Computed values

At the r2SCAN on HSE06 geometries level, ruthenium in an interstitial position in diamond cubic Si (charge +1, spin 1/2, about D2d symmetry, nucleus: Si with 4 Si at 2.35 to 2.38 Å and 1 Ru at 2.77 Å, 2.77 Å from the atom with the most spin, mean of 2 alike) shows a local spin population from Voronoi analysis of 0.015 electrons.
According to r2SCAN on HSE06 geometries, a native carbon interstitial in 4H-SiC in P6$_3$mc, no. 186 (4H polytype, charge -1, spin 1/2, about Cs symmetry, nucleus: Si with 4 C at 1.78 to 1.90 Å, 1.78 Å from the atom with the most spin, the higher in isotropic coupling's size of 2 such) has a local spin population from Voronoi analysis of 0.013 electrons.